{"formula": "HfRh2Sn2 intermetallic", "sg": "Pmmn", "xc": "r²SCAN", "absorptive part ε2 of the interband dielectric function averaged from 800 to 2500 nm": 23}
{"formula": "zirconium tin sulfide (ZrSnS2)", "sg": "P63/mmc", "xc": "r²SCAN", "absorptive part ε2 of the interband dielectric function averaged from 800 to 2500 nm": 12}